1. amorphous InGaZnO4 (cooled at 270 K/ps), O atom (bonded to 1 In and 3 Ga; 3.72 Å from the defect) at interstitial H (charge +1; as a hydroxyl; nearest metals Ga at 2.4 Å, Zn at 2.5 Å, Zn at 2.6 Å, In at 2.9 Å and Zn at 2.9 Å): HSE06 on r²SCAN geometries (remark: such values missed their lab check; a learned potential made the glass; includes a lasting rearrangement of the glass) quadrupole coupling C_Q of ¹⁷O -2.80 MHz